DFT results

At the PBE level, rhombohedral CHfTi (R3m) ((10-10) biaxial strain, ε = +1%) shows a N(E) within ~0.2 eV of E<sub>F</sub> of 0.630 states/eV per atom, an average v<sub>F</sub> of 3.078 10⁵ m/s, an E(ε) − E(0) of 2.647 meV atom⁻¹ and an avg. in-plane stress (+ = tension) of 2.712 GPa.
At the PBEsol level, tetragonal VAl<sub>3</sub> (vanadium trialuminide) (I4/mmm) (with the lattice vectors of NbAl<sub>3</sub>) shows a N(E) within ~0.2 eV of E<sub>F</sub> of 0.240 states/eV per atom and an average v<sub>F</sub> of 2.064 10⁵ m/s.
At the LDA level, InBPAs (R3m) (on the lattice of GaBPAs) shows a N(E) within ~0.2 eV of E<sub>F</sub> of 0.215 states/eV per atom and an average v<sub>F</sub> of 4.223 10⁵ m/s.
According to SCAN, CdSnO2 (P4/mmm) has a N(E) within ~0.2 eV of E<sub>F</sub> of 0.103 states/eV per atom.